Formula	Symmetry	System	Method	Density of states within about 0.4 eV of the Fermi energy [states/eV per atom]
Ti₂ZrHf₂N₅	Imm2, orthorhombic	C incorporated on the N sublattice (site 4 of 5), 10% C	r²SCAN	0.347
W₃TaGeSi₇	Cm, monoclinic	Ti incorporated on the W sublattice (site 1 of 3), 16.7% Ti	r²SCAN	0.224